HSE06-D3(BJ)//r²SCAN+rVV10 gives the etch step (*O)SiF3 + H2O(g) → *OH + SiF3(OH)(g) (H2O breaking the last Si-O back bond; once the site has reacted with 2 HF) on α-quartz SiO₂(101̄0) at 7.6 vicinal silanol groups/nm² (1.31 nm² cell) (remark: r2SCAN+rVV10 missed its lab check on barriers) an energy barrier from the adsorbed reactants to the transition state of 1.30 eV, a transition-state energy relative to the separated reactants of 0.63 eV and a reverse activation barrier with respect to the adsorbed final state of 1.25 eV.
rev-vdW-DF2//r²SCAN+rVV10 gives the reaction PH3(g) → PH2* + H* (dissociative adsorption; PH2 goes to the Ga atom and H to the As atom) at two bonded surface atoms (bare Ga and bare As) on clean GaAs(110) under +3.0% biaxial strain (1.44 nm² cell) (remark: r2SCAN+rVV10 missed its lab check on barriers) an activation barrier from the adsorbed state of 1.26 eV, a transition-state energy relative to the separated reactants of 0.60 eV and an activation energy for the back reaction of 1.08 eV.
HSE06-D3(BJ)//r²SCAN+rVV10 gives the etch step (*Ge)2(*GeH)GeBr + H2O(g) → (*Ge)2GeBr(OH) + *GeH2 (H2O breaking the Ge-Ge dimer bond) on Ge(100)-(2×1), with one H on each dimer atom (1.28 nm² cell) (remark: r2SCAN+rVV10 missed its lab check on barriers) an energy barrier from the adsorbed reactants to the transition state of 1.39 eV, a transition-state energy relative to the separated reactants of 1.13 eV, an energy barrier for the reverse reaction of 1.06 eV and an overall energy barrier (largest rise from any state to a later one) of 1.39 eV.
RPBE//r²SCAN+rVV10 predicts that the reaction GeCl4(g) → GeCl3* + Cl* (dissociative adsorption; GeCl3 goes to the Sn atom and Cl to the Ge atom) at neighbouring atoms of two dimers in one row (bare Ge and bare Sn) on otherwise hydrogen-covered germanium (001)-(2×1) surface (2.56 nm² cell) (remark: r2SCAN+rVV10 missed its lab check on barriers; a lower path may exist) has an activation barrier from the adsorbed state of 0.10 eV, a transition-state energy relative to the separated reactants of 0.51 eV, an activation energy for the back reaction of 1.84 eV and an overall energy barrier (largest rise from any state to a later one) of 0.51 eV.
HSE06-D3(BJ)//r²SCAN+rVV10 gives the etch step *GaF + *N + HF(g) + HF(g) → *GaF-F + *N-H + HF(g) (HF splitting its H-F bond over GaF and N, with a second HF as the proton's relay) on GaN(10-10), with one F on each top Ga and one H on each top N (0.99 nm² cell) (remark: not checked against measurements; a higher saddle may lie on the way; a lower path may exist; the molecule first splits at other atoms; the saddle covers only a later part of the step) an energy barrier from the adsorbed reactants to the transition state of 2.16 eV and a transition-state energy relative to the separated reactants of 1.20 eV.
HSE06-D3(BJ)//r²SCAN+rVV10 with a ωB97M-V cluster correction gives the reaction N-H* + Zr(OMe)4 → N-Zr(OMe)3* + MeOH (first ligand exchange) on β-phase Si₃N₄(0001) at coverages of 6.0 NH₂ nm⁻² and 6.0 NH nm⁻² (1.50 nm² cell) (remark: r2SCAN+rVV10 missed its lab check on barriers) an Ea (from the adsorbed state) of 0.85 eV, a transition-state energy relative to the separated reactants of -0.38 eV and a reverse activation barrier Ea,r with respect to the adsorbed products of 0.42 eV.
rev-vdW-DF2//r²SCAN+rVV10 gives the reaction AlMe* → Al* + Me* (further dissociation; following AlMe3 → AlMe2* + Me* and then AlMe2* → AlMe* + Me*; the grafted Al is bonded to three Cu of the surface) on unpassivated Cu(111) surface (0.88 nm² cell) (remark: not checked against measurements) an activation energy barrier (Ea) of 1.49 eV and an activation energy for the back reaction of 0.13 eV.
r²SCAN+rVV10 gives the etch step *OH + *OH → *O + H2O(g) (H2O forming from OH and a neighbouring OH; once the site has reacted with 2 HBr) on pristine α-Al₂O₃(11̄02) (1.22 nm² cell) (remark: not checked against measurements; the initial surface may have a lower form) an activation energy barrier of 1.54 eV and a reverse activation barrier with respect to the adsorbed final state of 0.11 eV.
r²SCAN+rVV10 gives the etch step (*Si)2SiI2 + HI(g) → (*Si)SiI3 + *SiH (HI breaking the Si-Si back bond; once the site has reacted with 1 HI) on Si(100)-(2×1), with one H on each dimer atom (1.18 nm² cell) (remark: this method missed its lab check on barriers) an energy barrier from the adsorbed reactants to the transition state of 1.27 eV, a transition-state energy relative to the separated reactants of 1.08 eV, an energy barrier for the reverse reaction of 1.66 eV and an overall energy barrier (largest rise from any state to a later one) of 1.27 eV.
rev-vdW-DF2 on r²SCAN+rVV10 geometries gives the reaction Si-O + HF → Si-F + H-O of one molecule with one Si-O bond in a-Y₂Si₂O₇ (mean over 2 typical bonds) (remark: barely checked against measurements; a learned potential made the glass; probably about 0.2 eV too low, to judge by coupled cluster on molecules; the search is unsure in glasses with a metal; many such bonds gave no path; at some sites a higher saddle may lie on the way; at some sites it includes the molecule's move from another atom, where it may react more easily; at some sites the H passes by way of another atom) a barrier height from the molecule's lowest-energy configuration adjacent to the bond of 1.26 eV.
RPBE//r²SCAN+rVV10 predicts that the etch step (*N)(*O)2Si(NH2) + HF(g) + HF(g) → (*N)(*O)SiF(NH2) + *OH + HF(g) (HF breaking the Si-O back bond, with a second HF as the proton's relay) on amorphous Si2N2O with 1.7 NH2, 3.4 OH and 3.4 NH per nm² (at the Si that starts bonded to O at 1.63, O at 1.64, N at 1.71 and N at 1.72 Å, whose 1.63 Å bond breaks, 1.18 nm² cell) (remark: r2SCAN+rVV10 missed its lab check on barriers; a higher saddle may lie on the way; its edge-sharing tetrahedra may be unusually reactive; one patch of a glass that a learned potential made; one site of one small amorphous model; the surface is metastable, as it has a lower form) has an energy barrier from the adsorbed reactants to the transition state of 1.44 eV, a transition-state energy relative to the separated reactants of 0.43 eV and a reverse activation barrier with respect to the adsorbed final state of 0.68 eV.
ωB97M-V//r²SCAN+rVV10 gives the reaction O-H* + SiH2(NEt2)2 → O-SiH2(NEt2)* + HNEt2 (first ligand exchange) on hydroxylated m-ZrO₂(1̄11) surface bearing 2.3 terminal and 2.3 bridging OH plus 2.3 H₂O per nm² (1.33 nm² cell) (remark: r2SCAN+rVV10 missed its lab check on barriers; a higher saddle may lie on the way; the saddle covers only part of the step) an activation energy from an intermediate of 0.27 eV, a transition-state energy relative to the separated reactants of -1.26 eV, an Eb,rev referenced to the adsorbed products of 0.22 eV and an overall barrier height, largest energy difference between any state and a later, higher one, counting desorption of 0.63 eV.